Compound & Symmetry & Case & Functional & Remark & Result & measured \\
\hline
Sc2AlN3 & P-3m1 & +2.4% biaxial strain in the (0001) plane & r2SCAN & - & length of lattice vector a 3.166 Å; cell length c 7.466 Å; density 4.073 g/cm³; ⟨d$_{NN}$⟩ 2.195 Å; shortest Al–neighbor distance in the first coordination shell 2.144 Å; longest Al–X distance (X = first-shell neighbor) 2.144 Å & - \\
Hf$_{5}$TiS$_{6}$ & #189 & +1% isotropic strain within the (0001) plane & PBEsol & - & frequency of the lowest Γ-point optical mode (negative values denote imaginary frequencies) 126.9 cm^-1 & - \\
NiAs-type MgSe & - & - & HSE06 & - & calculated E$_{g}$^dir 3.431 eV & MgSe (zinc blende, F-43m): band gap = 4.05 eV (300 K) \\
FeSeS & #31 & sheared by +1.5% between the [010] and [001] axes & PET-OMat-S (machine-learned potential) & - & energy relative to the unstrained structure 1.308 meV atom⁻¹; shear component of the stress tensor 1.815 GPa & - \\
BaIrRhB$_{2}$ & #119 & - & HSE06 & - & bulk modulus 104 GPa & - \\
Hf$_{2}$PtH$_{2}$ & #139 & - & HSE06 & - & DOS within ~0.2 eV of E$_{F}$ 0.487 states/eV per atom; Voigt–Reuss–Hill shear modulus 40.12 GPa; E$_{Hill}$ 111.5 GPa; c$_{11}$ 219.8 GPa; c$_{12}$ 119.8 GPa; c$_{13}$ 153.2 GPa & - \\
HfAu & P4/nmm & - & PBEsol & doubtful & average band velocity magnitude at E$_{F}$ 4.746 10⁵ m/s & - \\
Mg2Hf2AsP3 & Pm & - & PET-OMat-S (machine-learned potential) & - & Voigt–Reuss–Hill shear modulus 49.86 GPa; E$_{Hill}$ 125.4 GPa; max. Γ phonon freq. (computed cell) 316.9 cm^-1; energy relative to the composition-weighted average of MgHfAs$_{2}$ and MgHfP$_{2}$ in their R-3m forms 3.683 meV atom⁻¹; Voigt-Reuss-Hill Poisson ratio ν$_{VRH}$ 0.257; polycrystalline P-wave velocity 4.977 km/s & - \\